{"compound": "InAl2Se3", "space_group": "C2/m, #12", "method": "HSE06+D3", "mean electron mass [m_e]": 0.33}
{"compound": "Ag3AuS2", "space_group": "Ibam, #72", "method": "r²SCAN", "remark": "doubtful: it relaxed to a cell whose proportions differ from the given one's by over 8%", "mean electron mass [m_e]": 0.26}
{"compound": "ScBiSb2S6", "space_group": "Cm", "method": "LDA", "mean electron mass [m_e]": 0.49}
{"compound": "ordered MgSi0.5Ge0.5PAs", "space_group": "C2, #5", "method": "LDA", "remark": "doubtful", "mean electron mass [m_e]": 0.70}
{"compound": "Be3ZnTe2S2", "space_group": "Cmm2", "method": "GGA-PBEsol", "mean electron mass [m_e]": 0.32}
{"compound": "Ba2Cu2Cd2S5", "space_group": "C2/m, #12", "method": "optB88-vdW", "mean electron mass [m_e]": 0.22}
{"compound": "ordered Cs0.75Rb0.25Se3", "space_group": "P1, #1", "method": "GGA-PBEsol", "mean electron mass [m_e]": 0.87}
{"compound": "ordered Sn0.5Ge0.5SSe", "space_group": "P21/m, #11", "system": "two-dimensional crystal, 3-layer-thick film", "method": "HSE06", "remark": "doubtful", "mean electron mass [m_e]": 0.30}
{"compound": "Sr4PbS5", "space_group": "I4/mmm, #139", "method": "r²SCAN", "mean electron mass [m_e]": 0.24}
{"compound": "CaAg2GeS2Se2", "space_group": "C2, #5", "method": "PBEsol+D3(BJ)", "mean electron mass [m_e]": 0.23}
{"compound": "BeZnMg6S8", "space_group": "Amm2, #38", "method": "r²SCAN", "mean electron mass [m_e]": 0.33}
{"compound": "ordered In0.4Ga0.2Al0.4As", "space_group": "C2, #5", "method": "r2SCAN-L", "mean electron mass [m_e]": 0.07}
{"compound": "TlSbTeO6", "space_group": "P312, #149", "method": "HISS", "mean electron mass [m_e]": 0.40}
{"compound": "ordered Cd0.5Zn0.5Si0.5Ge0.5As2", "space_group": "I-4, #82", "method": "LDA", "mean electron mass [m_e]": 0.03}
{"compound": "Bi2Sb2Te3Se3", "system": "sheet", "method": "GGA-PBEsol", "mean electron mass [m_e]": 0.10}
{"compound": "InGa2Al3Sb2P4", "space_group": "P1, #1", "method": "mBJ", "remark": "doubtful", "mean electron mass [m_e]": 0.33}
{"compound": "Ca4NiS6", "space_group": "R-3c, #167", "method": "optPBE-vdW", "mean electron mass [m_e]": 0.35}
{"compound": "CaTlBr3", "space_group": "P21/m, #11", "system": "two-dimensional crystal, 2-layer-thick film", "method": "HSE06", "remark": "doubtful", "mean electron mass [m_e]": 0.84}
{"compound": "CsLiSeO4", "space_group": "F-43m, #216", "method": "HSE06", "mean electron mass [m_e]": 0.57}
{"compound": "ordered CaMg0.5Hg1.5O3", "space_group": "C2/m, #12", "method": "TASK", "mean electron mass [m_e]": 0.64}
{"compound": "SnBiSbTe4", "space_group": "P2/m, #10", "system": "two-dimensional crystal, 2-layer-thick film", "method": "LAK", "remark": "doubtful: the k-points may have missed a band edge, or a crossing of bands", "mean electron mass [m_e]": 0.10}
{"compound": "ordered BiSbS0.5Te2.5", "space_group": "Cm, #8", "system": "two-dimensional crystal, 2-layer-thick film", "method": "r2SCAN+D3(BJ)", "mean electron mass [m_e]": 0.11}
{"compound": "GaBAl3N5", "space_group": "Cm, #8", "method": "MS2", "mean electron mass [m_e]": 0.38}
{"compound": "ScInGa2Al3N7", "space_group": "Cm, #8", "method": "r²SCAN", "mean electron mass [m_e]": 0.29}
{"compound": "Ba3Lu2O6", "space_group": "I4/mmm, #139", "method": "EV93", "mean electron mass [m_e]": 1.20}
{"compound": "Ga2SiTe", "space_group": "I-42d, #122", "method": "GLLB-SC", "remark": "doubtful", "mean electron mass [m_e]": 0.17}
{"compound": "KIrF6", "space_group": "R-3m", "method": "HISS", "remark": "doubtful", "mean electron mass [m_e]": 6.86}
{"compound": "Rb2CuAgHfTe4", "space_group": "C222, #21", "method": "r²SCAN", "mean electron mass [m_e]": 0.57}
{"compound": "BaCaCdAs2", "space_group": "Cmc21, #36", "method": "HISS", "mean electron mass [m_e]": 0.33}
{"compound": "AsSe2", "space_group": "C2/m", "method": "optB88-vdW", "remark": "doubtful", "mean electron mass [m_e]": 0.31}
{"compound": "ScNbO4", "space_group": "C2/m", "method": "r2SCAN+rVV10", "mean electron mass [m_e]": 1.02}
{"compound": "InGaS3", "space_group": "Cmc21, #36", "system": "two-dimensional crystal, 2-layer-thick film", "method": "HLE17", "mean electron mass [m_e]": 0.35}